DFT results

An O atom (bonded to 3 In and 1 Zn; 2.68 Å from the defect) (the higher in coupling of 2 such) at an O vacancy holding two H (charge 0; as two H on metals; the missing O was bonded to 4 In; nearest metals In at 1.9 Å, In at 2.1 Å, In at 2.4 Å, In at 2.6 Å and In at 3.4 Å) in amorphous indium zinc oxide with an atomic In:Zn ratio of 2:1 was studied in LAK on r²SCAN geometries (remark: such values missed their lab check; a learned potential made the glass), where its ¹⁷O quadrupole coupling C_Q (eQV_zz/h) equals 4.46 MHz.
An O atom (bonded to 1 In and 2 Ga; 2.63 Å from the defect) at interstitial H (charge -1; as H on metal; nearest metals Ga at 1.7 Å, Zn at 1.8 Å, Ga at 2.8 Å, Ga at 3.0 Å and Ga at 3.1 Å) in amorphous In-Ga-Zn oxide (In:Ga:Zn = 1:4:1) was studied in LAK on r²SCAN geometries (remark: such values missed their lab check; a learned potential made the glass; usually not the lowest form at this charge), where its ¹⁷O quadrupole coupling C_Q (eQV_zz/h) equals 5.75 MHz.
An O atom (bonded to 3 Ga at 1.84 to 2.01 Å) (the lower in coupling of 2 such) in amorphous gallium zinc oxide with an atomic Ga:Zn ratio of 5:1 (pristine, quenched model 8) was studied in LAK on r²SCAN geometries (remark: such values missed their lab check; a learned potential made the glass), where its ¹⁷O quadrupole coupling C_Q (eQV_zz/h) equals 3.42 MHz.
An O atom (bonded to 1 In and 2 Zn; to 1 In and 3 Zn without the defect; 2.91 Å from the defect) at interstitial H (charge -1; as a hydroxyl; nearest metals Zn at 2.2 Å, Zn at 2.4 Å, Zn at 2.5 Å, Zn at 2.5 Å and Zn at 2.6 Å) in amorphous In-Zn oxide (In:Zn = 1:3) was studied in HSE06 on r²SCAN geometries (remark: such values missed their lab check; a learned potential made the glass; it may ionize in a larger cell; metals trap two of the electrons, and in HSE06 such forms are almost never as stable as charge +1), where its ¹⁷O quadrupole coupling C_Q (eQV_zz/h) equals 5.47 MHz.
An O atom (bonded to 3 Ga; 3.43 Å from the defect) at an O vacancy (charge 0; the missing O was bonded to 2 Ga and 1 Zn; nearest metals Ga at 1.4 Å, Zn at 1.7 Å, Ga at 1.8 Å, Zn at 3.3 Å and Ga at 3.5 Å) in amorphous gallium zinc oxide with an atomic Ga:Zn ratio of 2:1 was studied in LAK on r²SCAN geometries (remark: such values missed their lab check; a learned potential made the glass), where its ¹⁷O quadrupole coupling C_Q (eQV_zz/h) equals 5.44 MHz.
An O atom (bonded to 1 In, 1 Ga and 1 Zn; 3.42 Å from the defect) at an O vacancy holding one H (charge +1; as H on metal; the missing O was bonded to 1 In and 3 Zn; nearest metals Zn at 1.9 Å, Zn at 2.3 Å, Zn at 2.5 Å, In at 2.8 Å and Zn at 3.8 Å) in a-InGaZnO (In:Ga:Zn = 2:1:2) was studied in LAK on r²SCAN geometries (remark: such values missed their lab check; a learned potential made the glass), where its ¹⁷O quadrupole coupling C_Q (eQV_zz/h) equals 4.92 MHz.
Within HSE06 on r²SCAN geometries, an O atom (bonded to 3 In and 1 Zn; 3.15 Å from the defect) at an O vacancy holding one H (charge -1; as H on metal; the missing O was bonded to 3 In and 1 Zn; nearest metals Zn at 2.1 Å, In at 2.3 Å, In at 2.5 Å, In at 2.5 Å and In at 2.8 Å) in amorphous InGaZnO4 of low density (5.53 g/cm³) (remark: such values missed their lab check; a learned potential made the glass; it may ionize in a larger cell; metals trap two of the electrons, and in HSE06 such forms are almost never as stable as charge +1) is found to have a ¹⁷O quadrupole coupling C_Q (eQV_zz/h) of -2.52 MHz.
An O atom (bonded to 4 Ga; to 3 Ga without the defect; 2.51 Å from the defect) at interstitial H (charge -1; as H on metal; nearest metals Ga at 1.6 Å, Ga at 1.8 Å, Ga at 3.3 Å, Ga at 3.3 Å and Ga at 3.4 Å) in amorphous Ga2O3 was studied in HSE06 on r²SCAN geometries (remark: such values missed their lab check; a learned potential made the glass; usually not the lowest form at this charge), where its ¹⁷O quadrupole coupling C_Q (eQV_zz/h) equals 2.86 MHz.
Within LAK on r²SCAN geometries, an O atom (bonded to 4 In; 3.07 Å from the defect) at interstitial H (charge -1; as a hydroxyl; nearest metals Zn at 2.5 Å, Zn at 2.6 Å, Zn at 2.6 Å, Ga at 2.7 Å and In at 2.7 Å) in a-InGaZnO (In:Ga:Zn = 2:1:3) (remark: such values missed their lab check; a learned potential made the glass; it may ionize in a larger cell; metals trap two of the electrons, and in HSE06 such forms are almost never as stable as charge +1) is found to have a ¹⁷O quadrupole coupling C_Q (eQV_zz/h) of 2.35 MHz.
Within HSE06 on r²SCAN geometries, an O atom (bonded to 2 In and 1 Ga; 2.68 Å from the defect) at an O vacancy holding two H (charge 0; as two H on metals; the missing O was bonded to 2 In and 2 Ga; nearest metals Ga at 2.0 Å, Ga at 2.0 Å, In at 2.6 Å, In at 2.6 Å and Ga at 3.5 Å) in amorphous indium gallium oxide with an atomic In:Ga ratio of 2:1 (remark: such values missed their lab check; a learned potential made the glass) is found to have a ¹⁷O quadrupole coupling C_Q (eQV_zz/h) of 5.64 MHz.
An O atom (bonded to 2 Ga and 1 Zn; 3.16 Å from the defect) at an O vacancy (charge +2; the missing O was bonded to 2 Ga and 1 Zn; nearest metals Zn at 2.5 Å, Ga at 2.9 Å, Ga at 2.9 Å, Zn at 2.9 Å and Ga at 3.1 Å) in amorphous gallium zinc oxide with an atomic Ga:Zn ratio of 1:1 was studied in HSE06 on r²SCAN geometries (remark: such values missed their lab check; a learned potential made the glass; includes a lasting rearrangement of the glass), where its ¹⁷O quadrupole coupling C_Q (eQV_zz/h) equals 5.59 MHz.
An O atom (bonded to 3 In and 1 Ga; 3.46 Å from the defect) at an O vacancy holding two H (charge 0; as two H on metals; the missing O was bonded to 2 Ga and 1 Zn; nearest metals Ga at 1.6 Å, Ga at 2.1 Å, Zn at 2.1 Å, Ga at 3.2 Å and In at 3.5 Å) in amorphous In-Ga-Zn oxide (In:Ga:Zn = 10:1:1) was studied in LAK on r²SCAN geometries (remark: such values missed their lab check; a learned potential made the glass; includes a lasting rearrangement of the glass), where its ¹⁷O quadrupole coupling C_Q (eQV_zz/h) equals 3.35 MHz.
Within r²SCAN with semicore states, an O atom (bonded to 3 Ga at 1.85 to 1.94 Å) in amorphous indium gallium oxide with an atomic In:Ga ratio of 1:2 (pristine, quenched model 3) (remark: such values missed their lab check; a learned potential made the glass) is found to have a ¹⁷O quadrupole coupling C_Q (eQV_zz/h) of 6.61 MHz.
An O atom (bonded to 3 In and 1 Zn; 3.29 Å from the defect) at interstitial H (charge +1; as a hydroxyl; nearest metals Zn at 2.5 Å, Zn at 2.6 Å, Zn at 2.6 Å, Zn at 2.7 Å and Zn at 2.9 Å) in amorphous In-Zn oxide (In:Zn = 1:2) was studied in r²SCAN (remark: such values missed their lab check; a learned potential made the glass), where its ¹⁷O quadrupole coupling C_Q (eQV_zz/h) equals 2.04 MHz and its electric field gradient asymmetry parameter equals 0.65.
Within LAK on r²SCAN geometries, an O atom (bonded to 3 In; 3.61 Å from the defect) at interstitial H (charge +1; as a hydroxyl; nearest metals Zn at 2.3 Å, Zn at 2.3 Å, In at 2.5 Å, In at 2.6 Å and In at 2.7 Å) in amorphous indium zinc oxide with an atomic In:Zn ratio of 5:1 (remark: such values missed their lab check; a learned potential made the glass) is found to have a ¹⁷O quadrupole coupling C_Q (eQV_zz/h) of 4.48 MHz.
An O atom (bonded to 1 Ga and 2 Zn at 1.80 to 1.99 Å) in amorphous In-Ga-Zn oxide (In:Ga:Zn = 1:3:6) (defect-free, quenched sample 7) was studied in r²SCAN with semicore states (remark: such values missed their lab check; a learned potential made the glass), where its ¹⁷O quadrupole coupling C_Q (eQV_zz/h) equals 3.60 MHz.